compound	space group	method	Cd RMS displacement per axis at 0 K [Å]	Be RMS displacement per axis at 0 K [Å]	S RMS displacement per axis at 0 K [Å]
CdBeS2	P-4m2	r²SCAN	0.043	0.071	0.050